Computed values

barium ytterbium nickel oxide BaYb$_{2}$NiO$_{5}$, (100)-oriented slab, ≈7 Å thick, Ni → Co substitution at the outermost Ni sites | PBEsol | work function 3.13 eV
FePdNi intermetallic (No. 107), (1 0 0)-oriented surface, d$_{slab}$ = 3.9 Å | r2SCAN | work function 4.28 eV
zirconium titanium vanadium nitride ZrTi$_{2}$V$_{2}$N$_{5}$ (No. 139), (0 0 1)-oriented surface, d$_{slab}$ = 10.6 Å | r2SCAN+SOC | work function 2.96 eV
Hf$_{3}$Ru$_{2}$Pd intermetallic, (101)-oriented slab, ~12 Å thick ({310} of the parent cubic lattice), outermost Ru replaced by Os | r2SCAN | work function 3.73 eV
MnFe$_{7}$ intermetallic (No. 139), (1 0 0)-oriented surface, d$_{slab}$ = 3.9 Å | PBEsol (remark: doubtful) | work function 4.89 eV
WPd$_{5}$Cu$_{4}$ intermetallic (No. 123), (1 0 1)-oriented surface, d$_{slab}$ = 11.0 Å | HSE06 | work function 4.60 eV
BaCd$_{2}$ intermetallic (No. 74), (1 1 0)-oriented surface, d$_{slab}$ = 6.6 Å | r2SCAN | work function 2.82 eV
TiAu$_{2}$ intermetallic (No. 139), (1 0 1)-oriented surface, d$_{slab}$ = 6.3 Å | r2SCAN+D3(BJ)-ATM | work function 4.74 eV
calcium rhodium germanide CaRh$_{2}$Ge$_{2}$ (No. 129), (1 0 0)-oriented surface, d$_{slab}$ = 4.2 Å | r2SCAN+SOC | work function 3.96 eV
LaPt intermetallic, (110)-oriented slab, ≈13 Å thick, La → Sc substitution at the outermost La sites | PBEsol+SOC | work function 4.07 eV
TaIr intermetallic (No. 51), (0 0 1)-oriented surface, d$_{slab}$ = 4.8 Å | PBEsol | work function 4.59 eV
SrMgCu$_{2}$Zn$_{2}$ intermetallic (No. 164), (11$\bar{2}$0)-oriented surface, d$_{slab}$ = 8.6 Å | TM | work function 3.56 eV
strontium copper arsenide SrCu$_{2}$As$_{2}$ (No. 129), (1 0 0)-oriented surface, d$_{slab}$ = 4.2 Å | PBEsol | work function 3.84 eV
ordered IrIn$_{0.2}$Ga$_{0.8}$(1 1 0) surface (No. 123), d$_{slab}$ = 4.2 Å | PBEsol | work function 4.81 eV
AgSbTe2 (Fd-3m), (110) surface, 15.0 Å film | mBEEF (remark: doubtful: the k-mesh, or the interpolation on it, may be too coarse) | work function 4.45 eV
Sc$_{8}$Hf$_{2}$Zr intermetallic (No. 2), (1 1 0)-oriented surface, d$_{slab}$ = 8.6 Å | LDA | work function 2.64 eV